Computed values

Formula & Space group & observed & Functional & Magnetic moment [μB/atom] \\
\hline
rhombohedral FeLaO3 & R-3c, #167 & FeLaO3 (orthorhombic perovskite, Pnma): saturation moment per atom = 0.0088 μB (single crystal, in a saturating field, weak ferromagnetic moment of canted antiferromagnet) & r2SCAN+U & 0.00 \\
Ni4MgO8 & R-3m, #166 & - & r2SCAN+U & 0.00 \\
A-site-ordered perovskite Fe4Cu3SrO12 & - & - & r2SCAN meta-GGA & 0.65 \\
RhSr6N & C2/m, #12 & - & r2SCAN+rVV10 & 0.02 \\
Ti3BrCl7 & P1, #1 & - & r2SCAN+U+rVV10 & 0.00 \\
CuCoP2O8 & P2_1/m, #11 & - & r2SCAN meta-GGA & 0.00 \\
UFeSi & Pnma & - & r2SCAN meta-GGA & 0.18 \\
CuGdO2 & R-3m, #166 & - & r2SCAN meta-GGA & 0.00 \\